{"formula": "ordered MoGe₀.₅Si₁.₅", "sg": "P4/nmm, tetragonal", "xc": "DFT (PBEsol)", "formation energy [eV/atom]": -0.5}
{"formula": "Ni₂Te", "sg": "Cmcm, orthorhombic", "case": "+0.5% (010) biaxial strain", "xc": "DFT-LDA", "density of states within about 0.2 eV of the Fermi level [states/eV per atom]": 1.151, "energy relative to the unstrained cell [meV/atom]": 0.300, "mean in-plane stress, positive in tension [GPa]": 0.552}
{"formula": "Zr8Si3Ge", "sg": "P422", "xc": "r2SCAN+SOC", "density of states within about 0.4 eV of the Fermi level [states/eV per atom]": 0.497}
{"formula": "InAl₃N₂P₂", "sg": "P3m1, trigonal", "xc": "r2SCAN meta-GGA", "density [g/cm³]": 3.588, "mean distance to the nearest neighbour [Å]": 2.129, "lattice constant a [Å]": 3.592, "lattice constant c [Å]": 11.84, "mean distance from the In site to its 4 nearest neighbours [Å]": 2.184}
{"formula": "ZnGe₂", "sg": "Fm3̄m, cubic", "xc": "HSE06 hybrid DFT", "formation energy [eV/atom]": 0.3}
{"formula": "Hf₂TiC₃", "sg": "I4/mmm, tetragonal", "xc": "r2SCAN meta-GGA", "bulk modulus [GPa]": 251}
{"formula": "Ag2GaBSSe3", "sg": "P1", "xc": "DFT-LDA", "mean electron effective mass [m_e]": 0.14}
{"formula": "ordered NaSe₀.₇₅S₀.₂₅", "sg": "P3m1, trigonal", "xc": "DFT (PBEsol)", "formation energy [eV/atom]": -0.8}